α-CTa2 [P-3m1] (partner: Ag(111)) was studied in a learned potential, on a structure that it relaxed and DFT didn't, where its work of adhesion to Ag(111) by a learned potential, on a structure that it relaxed and DFT didn't equals 3.32 J/m².